{"formula": "ScRu2Bi", "sg": "Fm-3m", "case": "(110) surface, 6.8 Å film", "xc": "r2SCAN", "surface energy per unit area [J/m2]": 1.64}
{"formula": "Th2S2SeH2", "sg": "R-3m", "case": "sheet, 1 layer", "xc": "r²SCAN+rVV10", "electron affinity (EA) [eV]": 4.42}
{"formula": "HgAg2SiS3Te(0 1 0) surface", "sg": "Cm, No. 8", "case": "7.9 Å slab", "xc": "HSE06", "surface energy per unit area [J/m2]": 0.19}
{"formula": "4H(a)-TaSe2", "case": "Re_{Ta} (site 3 of 3), 1 of 12 replaced", "xc": "r2SCAN", "remark": "doubtful: it includes the strain energy of another functional's geometry", "energy of substitution [eV]": 1.14}
{"formula": "Cu8Ti", "sg": "I4/mmm, No. 139", "xc": "PET-OMAD-S (machine-learned potential)", "elastic tensor component C44 [GPa]": 84.66, "Voigt-Reuss-Hill Poisson ratio ν_VRH": 0.359, "polycrystalline longitudinal sound velocity [km s⁻¹]": 4.998, "transverse elastic wave velocity in the polycrystal [km s⁻¹]": 2.347, "Debye characteristic temperature from elastic data [K]": 344.7}
{"formula": "Al4ZnNi2Hf", "sg": "I4/mmm, No. 139", "case": "Ta_{Hf}, 1 of 4 replaced", "xc": "GAM", "remark": "doubtful: it includes the strain energy of another functional's geometry", "energy of substitution [eV]": 0.33}
{"formula": "WTi3O8", "sg": "Immm", "case": "neutral Ti vacancy (site 2 of 2), 36-atom cell", "xc": "HSE06", "near-Fermi-level density of states (DOS, window half-width ≈ 0.4 eV) [states/eV per atom]": 0.104, "spin polarization near EF [%]": 58.77, "total magnetic moment per cell [μ_B]": 2, "maximum local spin moment [μ_B]": 0.349}
{"formula": "VFr2OF5", "sg": "I4mm, No. 107", "case": "N_{O}, 1 of 4 replaced", "xc": "r2SCAN", "remark": "doubtful: the run may have ended in a false, metastable or unconverged electronic or spin state", "computed maximum bandgap in the neighbourhood of the Fermi energy [eV]": 1.504, "computed energy gap between occupied and unoccupied states [eV]": 0.000}
{"formula": "MnRb2F5", "sg": "P4/mmm, No. 123", "case": "Mg_{Mn}, 1 of 4 replaced", "xc": "PBEsol+U", "remark": "doubtful: the moment doesn't fit the electron count, so bands are partly filled on this k-mesh", "computed maximum bandgap in the neighbourhood of the Fermi energy [eV]": 0.999, "computed energy gap between occupied and unoccupied states [eV]": 0.000}
{"formula": "Ta2VMo3", "sg": "P4/mmm", "case": "(110) surface, 8.9 Å film", "xc": "r2SCAN", "surface energy per unit area [J/m2]": 2.80}
{"formula": "AlGa5P2Sb4", "sg": "P3m1, No. 156", "case": "In_{Al}, 1 of 4 replaced", "xc": "SCAN+rVV10", "remark": "doubtful: it includes the strain energy of another functional's geometry", "energy of substitution [eV]": 0.32}
{"formula": "SnIn2Se(1 1 0) surface", "sg": "I-42d, No. 122", "case": "9.0 Å slab", "xc": "LDA", "electron affinity (EA) [eV]": 4.17}
{"formula": "Hf3B2Bi", "sg": "P63/mmc, No. 194", "case": "N_{i}^0, 36-site supercell, all Δμ = 0 relative to the elemental phases", "xc": "HSE06", "remark": "doubtful: it includes the strain energy of another functional's geometry", "ΔEf [eV]": -0.63}
{"formula": "IrN2", "sg": "P21/c", "case": "Te substituting for Ir, 1 in 16", "xc": "LDA", "remark": "doubtful", "total magnetic moment per cell [μ_B]": 0.082, "maximum local spin moment [μ_B]": 0.020}
{"formula": "GaAlZn2Ag2Se6", "sg": "P1, No. 1", "xc": "r²SCAN+SOC", "remark": "doubtful: it includes the strain energy of another functional's geometry", "energy relative to the composition-weighted average of AgZnGaSe3 and AgZnAlSe3 in their Cm forms [meV/atom]": 0.337}
{"formula": "In2BiSbTe6", "case": "V_{Te}^0 (site 1 of 6) in a sheet, 20-site supercell, all Δμ = 0 relative to the elemental phases", "xc": "LDA", "remark": "doubtful: it includes the strain energy of another functional's geometry", "ΔEf [eV]": 1.26}